- a free-standing (112) film of 8 cation layers cut from tetragonal (P42/nmc) HfO2, indexed on a 3.6 × 3.6 × 5.2 Å cell, with 1 × (O replaced by 2 Cl) on each face per 36 Å² cell: r2SCAN+rVV10 (remark: not checked against measurements; it may have no barrier to the lower form; only metastable) average bond length d_avg of Cl at the surface (cation coordination number 1) 2.33 Å, average Bader charge of surface Cl bonded to 1 cation -0.61 e, avg. bond length of surface O (CN = 3) 2.08 Å, Bader partial charge averaged over surface oxygen atoms bridging 3 cations -1.29 e
- amorphous In-Ga-Zn oxide (In:Ga:Zn = 2:3:1), 13 non-hydroxyl O atoms (those within 4 Å of the defect) at interstitial H (charge +1; as a hydroxyl; nearest metals Ga at 2.4 Å, Zn at 2.8 Å, In at 2.8 Å, In at 3.4 Å and In at 3.5 Å): r²SCAN (remark: not checked against measurements; a learned potential made the glass; without the cell's charged background, about 0.2 eV higher per unit of positive charge) mean O 1s ΔBE (initial state, same atoms, defective minus defect-free) 0.16 eV
- wz-AlN:Ca,Ti with 8.33% Ca and 8.33% Ti as percentages of all cation sites, σ = 0, monodomain, single SQS configuration, Al40Ca4Ti4N48: PBEsol (remark: not checked against measurements) stiffness matrix element C11 316 GPa, stiffness matrix element C12 136 GPa, stiffness matrix element C13 116 GPa, stiffness matrix element C33 272 GPa, stiffness matrix element C44 94 GPa
- silicon carbodiimide nitride (Si2CN4) (No. 41), B_Si center: DD-RSH-CAM (remark: a lower state may be missing; this method missed its lab check on levels) ZPL (e⁻ capture at q = 0) 4.86 eV, relaxation energy for electron capture in charge state 0 1.27 eV, average phonon energy ⟨ħω⟩ for electron trapping at a defect of charge 0 95 meV, classical barrier for electron capture by multiphonon emission at a center of charge 0 2.54 eV, luminescence peak if a centre of charge 0 captures an electron radiatively 3.59 eV, free-to-bound emission linewidth at 300 K (electron capture in charge state 0) 0.84 eV
- CoSi2 (Fm-3m), Sn on Co's site: r²SCAN (remark: not checked against measurements) defect formation energy of dissolved Sn, chemical potentials fixed by bulk Sn and bulk Co 3.87 eV
- the 180° domain wall on (21-30) in wurtzite GaN, an IDB* with a kink every 2½ cells, whose step moves those kinks, at +2% biaxial strain across the polar axis: HSE06 on r2SCAN+rVV10 geometries (remark: not checked against measurements; small changes of the gap are unreliable) calculated energy band gap (of a single domain, on the supercell's k-mesh) 2.95 eV, calculated energy band gap (with the walls, on the supercell's k-mesh) 2.92 eV, valence band maximum referenced to the monodomain VBM 0.04 eV, CBM shift with respect to the single domain 0.01 eV
- zinc-blende indium monoarsenide (No. 216), Ge_As center, 1×10²⁰ cm⁻³ of defects in the -1 charge state, neglecting phonon-carrier scattering: HSE06 (partly with r2SCAN force constants) + T-matrix and Boltzmann transport (remark: the same calculation in r2SCAN missed its lab check on dopants that give free carriers; the defect's scattering is probably a little low; the change in the bonds probably reaches beyond the atoms calculated) κ_L at 200 K 38.8 W m-1 K-1, κ_L at 400 K 17.7 W m-1 K-1, κ_L at 600 K 10.9 W m-1 K-1
- alpha-beryllium monoxide, C_O center: r2SCAN with HSE06 band edges (remark: an unsure finite-size correction; the host's gap may be too narrow) (+4/+3) charge transition level above the VBM 1.66 eV, (+4/+3) charge transition level below the CBM 7.91 eV
- TiO2 in the rutile structure with Al on 2 of the Ti sites and H on 2 of the interstitial sites in 8 formula units, configuration: lowest energy found, geometry: stress-free, space group: P1, axes: ideal rutile with a ≤ b, single domain, 0 K, fixed strain: r2SCAN+rVV10 with PBEsol's Born charges and ε∞ (remark: this method missed its lab check; undoped rutile TiO2 comes out much too soft) lowest principal static dielectric constant 39.4, middle eigenvalue of the static dielectric tensor 46.5, static dielectric constant κ along the highest-permittivity principal axis 71.2
- gas-phase dissociative ionization e⁻ + GeMe2Br → GeMeBr + CH3⁺ + 2 e⁻: ωB97M-V//ωB97X-D3(BJ) (remark: not checked against measurements) 0 K thermochemical threshold energy 11.41 eV
- a-SiO2 functionalized with OH at 4.1 groups/nm², O atom (in Cl2HOSi; bonded to H and Si; donating an H bond to O) of the adsorbed product of the step O-SiCl3* + H2O → O-SiCl2(OH)* + HCl (earlier: SiCl4 binds at O-H and loses Cl as HCl), adsorbate coverage of 0.69 per nm²: HSE06 ΔSCF on r2SCAN+rVV10 geometries (remark: its lab check passed, but had no case like this; one small patch, and a learned potential made the glass; the surface is metastable, as it has a lower form; the product may have lower forms) O 1s XPS binding energy referred to the vacuum level of the surface before adsorption and calibrated to a single measured peak 538.30 eV, ΔBE(O 1s) vs. the substrate peak 0.13 eV
- Al0.25Ga0.75N/GaN(0001) with the Al0.25Ga0.75N coherently strained to the substrate, Ga atom (bonded to 3 N at 1.93 to 1.94 Å; 2.0 Å from the defect's centre; 1.6 Å into the GaN from the interface at the N face (000-1) of GaN) at an N vacancy (charge +1; 0.9 Å into the GaN from the interface at the N face (000-1) of GaN) in a stack: r2SCAN ΔSCF on HSE06 geometries (remark: atoms' shifts narrowly missed their lab check; one small model of the interface; the alloy is an ordered stand-in) Ga 2p core-level shift relative to the same atom in the defect-free structure 0.49 eV
- RuF5 + N2H4 → Ru(NH2NH)F4 + HF (gas-phase protonolysis): PW6B95-D3(BJ)//ωB97X-D3(BJ) (remark: the same calculation in ωB97M-V missed its lab check on transition metals' reaction enthalpies; spin-contaminated) enthalpy change of the reaction at 298 K -195.3 kJ/mol
- fluorinated monoclinic ZrO2(-111), with 18.0 F per nm², etch step *ZrF4 + HF(g) → *ZrF4-F + H (on 1 O) (HF splitting its H-F bond), at a site with one Zr that starts bonded to O at 1.97, O at 1.99, O at 2.24, F at 2.02, F at 2.07, F at 2.16 and F at 2.36 Å, 1.33 nm² cell: r2SCAN+rVV10 (remark: not checked against measurements; the surface is metastable, as it has a lower form) pre-reaction adsorption energy (negative = favorable) -0.79 eV
- hydroxylated α-Al2O3(0001), with 15.3 bridging OH per nm², reaction O-H* + Al(OiPr)3 → O-Al(OiPr)2* + iPrOH (first ligand exchange), 1.37 nm² cell: rev-vdW-DF2//r2SCAN+rVV10 (remark: r2SCAN+rVV10 missed its lab check on barriers; other bonds change too) ΔE‡_overall, largest rise from any state to a subsequent one, desorption step included 1.31 eV
- adatom of silicon on the Si-terminated (010) facet of TiSi2 (C49), non-reconstructed surface, lowest-γ termination: RPBE + transition-state theory with r2SCAN vibrations (remark: the same calculation in r2SCAN missed its lab check on pure metals' adatoms; this ideal face wouldn't be stable in equilibrium) log10 D_defect (cm²/s) at 300 °C, ⊥ [100] -10.2